Computed values

r2SCAN+rVV10 run on OH-terminated β-Ga2O3(010) (5.8 terminal and 5.8 bridging groups per nm²) after exchange of 2.9 OH groups per nm² for bromine, 1.37 nm² surface cell (remark: from a provisional projection) finished: ⟨ICOHP⟩ of Br–Ga bonds, added Br bound to 1 Ga = -5.78 eV, mean Br-Ga bond order (ICOBI) for added Br bonded to 1 Ga = 0.80